DFT results

[HISS] regular Si-N bond at the nitrogen-treated SiO2/4H-SiC interface, polar faces, 1.6 Å into the amorphous SiO2 from interface 1, the Si face, (0001), of 4H-SiC against nitrided SiO2, total charge 0, reaction: Si-N + HF → Si-F + H-N (remark: one path at one site in one model; may include a change elsewhere in the stack; not checked against measurements): initial-state energy relative to the isolated neutral site and gas-phase HF = -0.24 eV, ΔETS vs. neutral site + HF(g) = 1.09 eV, final-state energy, EFS, with the bare neutral site and HF in the gas phase as the energy zero = -0.39 eV
[r2SCAN+rVV10] unbroken Si–O bond near the interface of HfO2/SiO2 on (110) silicon, 1.0 Å into the amorphous SiO2 from interface 1, the upper (110) face of Si against SiO2, total charge 0, reaction: among the atoms of Si-O + HF, a step that breaks O-H and F-H and forms O-H, Si-F, O-Hf and Si-F (remark: one path at one site in one model; not checked against measurements): initial-state energy relative to the isolated neutral site and gas-phase HF = -0.29 eV, final-state energy, EFS, with the bare neutral site and HF in the gas phase as the energy zero = 0.15 eV